When a Zn atom (with a share of the trapped electrons; neighbours O at 2.02, 2.04 and 2.08 Å; nearest metal In at 2.63 Å; 2.39 Å from the defect) at interstitial H (charge -1; as a hydroxyl; nearest metals Ga at 2.2 Å, Zn at 2.4 Å, Ga at 2.4 Å, In at 2.9 Å and Ga at 3.0 Å) in amorphous InGaZnO4 is calculated with HSE06 on r2SCAN geometries (remark: such values missed their lab check; a learned potential made the glass; metals trap two of the electrons, and in HSE06 such forms are almost never as stable as charge +1; includes a lasting rearrangement of the glass), the ⁶⁷Zn quadrupole coupling C_Q (eQV_zz/h) is 47.7 MHz and the asymmetry parameter of the nuclear quadrupole interaction is 0.10.